Computed values

1. Si impurity in a Σ5(001) twist boundary of FCC Al, 1.25 solute atoms per nm²: RPBE (remark: the same calculation in r2SCAN missed its lab check) minimum segregation energy over all sites, relative to the most stable bulk Al site (negative if bound) -0.20 eV